adsorbate-free β-Ga₂O₃(010), surface Ga atom (bonded to 4 O, and to Cl of the adsorbate; 0.3 Å below the adsorbate-free surface's top heavy atom) beside intact adsorbed MoO2Cl2, coverage 0.73 per nm² | HSE06 ΔSCF on r²SCAN+rVV10 geometries (remark: its lab check passed, but had no case like this; the surface is metastable, as it has a lower form; at best metastable, as a reacted form is lower) | Ga 2p3/2 relative binding energy (substrate line set to zero): -0.01 eV